Calculations on Cs4Pb3Cl10 in I4/mmm with r2SCAN+rVV10 yield a n(Cs 5p) per atom summed over filled states of 6.0, a cesium 5p band centre (filled states only, valence band top at zero) of -8.04 eV, a n(Pb 6s) per atom summed over filled states of 1.9, a lead 6s band centre (filled states only, valence band top at zero) of -6.68 eV, a n(Pb 6p) per atom summed over filled states of 1.3 and a n(Cl 3p) per atom summed over filled states of 5.6. With DFT (r2SCAN), we obtain for monoclinic InCuSr in C2/m, #12 a n(Cu 3d) per atom summed over filled states of 9.8, a band center ε_3d − EF of occupied Cu states of -3.13 eV, a n(In 5s) per atom summed over filled states of 1.5, a band center ε_5s − EF of occupied In states of -5.44 eV, a n(In 5p) per atom summed over filled states of 2.8 and a band center ε_5p − EF of occupied In states of -1.89 eV. Calculations on orthorhombic IrCa₂Si in Amm2, #38 with DFT (r2SCAN) yield a n(Ir 5d) per atom summed over filled states of 8.5, a band center ε_5d − EF of occupied Ir states of -2.55 eV, a n(Si 3p) per atom summed over filled states of 3.5 and a band center ε_3p − EF of occupied Si states of -2.93 eV. With DFT (r2SCAN), we obtain for tetragonal Ga₂ZnRh₂ in P4/mbm, #127 a n(Ga 4p) per atom summed over filled states of 2.3 and a band center ε_4p − EF of occupied Ga states of -4.02 eV. With r2SCAN+rVV10, we obtain for monoclinic (H₃O)Br·H₂O in P2₁/c, #14 a n(O 2p) per atom summed over filled states of 5.0, an oxygen 2p band centre (filled states only, valence band top at zero) of -5.54 eV, a n(H 1s) per atom summed over filled states of 0.4, a hydrogen 1s band centre (filled states only, valence band top at zero) of -8.05 eV, a n(Br 4p) per atom summed over filled states of 5.6 and a bromine 4p band centre (filled states only, valence band top at zero) of -0.70 eV. Calculations on tetragonal CrMo₄V in P4/mmm, #123 with DFT (r2SCAN) yield a n(V 3d) per atom summed over filled states of 3.8, a band center ε_3d − EF of occupied V states of -1.90 eV, a n(Mo 4d) per atom summed over filled states of 5.2, a band center ε_4d − EF of occupied Mo states of -2.71 eV, a n(Cr 3d) per atom summed over filled states of 5.1 and a band center ε_3d − EF of occupied Cr states of -2.18 eV. With DFT (r2SCAN), we obtain for tetragonal Zn₄AgPd₅ in P4/mmm, #123 a n(Pd 4d) per atom summed over filled states of 9.6, a band center ε_4d − EF of occupied Pd states of -3.12 eV, a n(Ag 4d) per atom summed over filled states of 9.9, a band center ε_4d − EF of occupied Ag states of -4.35 eV, a n(Zn 3d) per atom summed over filled states of 10 and a band center ε_3d − EF of occupied Zn states of -7.45 eV. With DFT (r2SCAN), we obtain for orthorhombic InZn₃Zr₂ in Fmmm, #69 a n(In 5p) per atom summed over filled states of 3.0 and a band center ε_5p − EF of occupied In states of -2.66 eV. With DFT (r2SCAN), we obtain for tetragonal Ga₂AgMg₂ in P4/mbm, #127 a n(Ag 4d) per atom summed over filled states of 9.7, a band center ε_4d − EF of occupied Ag states of -5.42 eV, a n(Ga 4s) per atom summed over filled states of 1.4, a band center ε_4s − EF of occupied Ga states of -6.56 eV, a n(Ga 4p) per atom summed over filled states of 3.1 and a band center ε_4p − EF of occupied Ga states of -2.91 eV. Calculations on tetragonal GaPt₄Sr₂Ge₃ in P-4m2, #115 with DFT (r2SCAN) yield a n(Pt 5d) per atom summed over filled states of 9.1, a band center ε_5d − EF of occupied Pt states of -3.68 eV, a n(Ga 4s) per atom summed over filled states of 1.3, a band center ε_4s − EF of occupied Ga states of -6.55 eV, a n(Ga 4p) per atom summed over filled states of 2.2 and a band center ε_4p − EF of occupied Ga states of -3.39 eV. With DFT (r2SCAN), we obtain for orthorhombic lanthanum oxyfluoride in Pnma, #62 a n(La 5d) per atom summed over filled states of 1.1, a lanthanum 5d band centre (filled states only, valence band top at zero) of -2.10 eV, a n(La 4f) per atom summed over filled states of 0.2, a lanthanum 4f band centre (filled states only, valence band top at zero) of -1.08 eV, a n(O 2p) per atom summed over filled states of 4.8 and an oxygen 2p band centre (filled states only, valence band top at zero) of -0.77 eV. Calculations on tetragonal PtV₂TiN in P4/mmm, #123 with DFT (r2SCAN) yield a n(N 2p) per atom summed over filled states of 4.2 and a band center ε_2p − EF of occupied N states of -5.82 eV.